First-principles data

Crystal & System & Theory & Remark & Mean energy of the minority-spin Ta d level in the conduction band above the valence band edge [eV] & Lowest energy of the minority-spin Ta d-like level lying in the conduction band, measured from the valence-band maximum [eV] & Upper edge of the minority-spin Ta d resonance in the conduction band relative to the VBM [eV] & Electron occupancy of the spin-down (minority) Ta d level in the conduction band [%] & Ta-projected weight of the minority-spin Ta d level within the conduction band [%] \\
\hline
Zn2SnO4 (P4122) with Ta on 6.25% of the Zn sites (1.5×10²¹ cm⁻³) & periodic array of neutral dopants, site beside 6 O, at the undoped r2SCAN lattice, site symmetry 1, no spin-orbit coupling & r2SCAN & not checked against measurements; its carriers are neither clearly free nor bound & 4.73 & 4.25 & 5.51 & 0.0 & 52 \\